Compound, Functional, Remark, Result
a-Al0.9Sc0.1O0.965N0.357, r²SCAN with HSE06's shift, a learned potential made the glass, calculated Tauc gap 4.69 eV; refractive index at 633 nm 1.845
amorphous Zn80In10Sn10 oxide, r²SCAN with HSE06's shift, a learned potential made the glass, refractive index at 633 nm 2.103
amorphous Co63Fe27Hf5Ta5, r2SCAN meta-GGA, a learned potential made the glass, density 9.666 g/cm³; mean coordination 12.6; mean bond length 2.589 Å; formation energy 0.0235 eV/atom
amorphous 81.7HfO2·10.1Al2O3·8.3Y2O3, r2SCAN meta-GGA, a learned potential made the glass, static dielectric constant 17.0
a-Ge48Te12Se40, r²SCAN with HSE06's shift, "a learned potential made the glass; this method failed a lab check: Tauc gap, between like materials", calculated Tauc gap 0.806 eV
a-Zr0.64Hf0.16Al0.12Si0.08O1.637N0.202, r²SCAN+rVV10, a learned potential made the glass, density 5.875 g/cm³; Young's modulus 139 GPa; mean coordination of the cations 6.04; mean bond length 2.085 Å; formation energy -3.32 eV/atom
a-Ge28Si24Se38S10, r²SCAN+rVV10, a learned potential made the glass, density 3.774 g/cm³; Young's modulus 31.1 GPa; mean coordination 3.02; mean bond length 2.372 Å; formation energy -0.204 eV/atom
a-Sb5Se11S84, r²SCAN+rVV10, a learned potential made the glass, density 2.455 g/cm³; Young's modulus 8.32 GPa; mean coordination 2.07; mean bond length 2.158 Å; formation energy 0.0706 eV/atom
amorphous 61.1HfO2·22.1TiO2·11.6SiO2·5.3Y2O3, r2SCAN meta-GGA, a learned potential made the glass, static dielectric constant 18.4
a-Si33As9Te58, r²SCAN+rVV10, a learned potential made the glass, density 4.377 g/cm³; Young's modulus 18.7 GPa; mean coordination 2.77; mean bond length 2.527 Å; formation energy 0.0333 eV/atom
a-Ga28Ge8Si20Se44, r²SCAN+rVV10, a learned potential made the glass, density 4.383 g/cm³; Young's modulus 50.6 GPa; mean coordination 3.38; mean bond length 2.430 Å; formation energy -0.325 eV/atom
a-(SnO2)0.83(In2O3)0.117(Ga2O3)0.053, r²SCAN+rVV10, a learned potential made the glass, density 6.592 g/cm³; Young's modulus 128 GPa; mean coordination of the cations 5.78; mean bond length 2.077 Å; formation energy -1.77 eV/atom
Zr74Si26 amorphous alloy, r2SCAN meta-GGA, a learned potential made the glass, density 5.991 g/cm³; mean coordination 12.0; mean bond length 3.101 Å; formation energy -0.420 eV/atom
a-Ag15Si24Sb10Se51, r²SCAN+rVV10, a learned potential made the glass, density 4.840 g/cm³; Young's modulus 30.6 GPa; mean coordination 3.38; mean bond length 2.527 Å; formation energy -0.218 eV/atom
a-ZrO0.898N0.735, r2SCAN meta-GGA, a learned potential made the glass, static dielectric constant 30.4
amorphous 46Al2O3·30.7MgO·23.4ZrO2, r²SCAN+rVV10, a learned potential made the glass, density 3.692 g/cm³; Young's modulus 149 GPa; mean coordination of the cations 5.01; mean bond length 1.926 Å; formation energy -3.25 eV/atom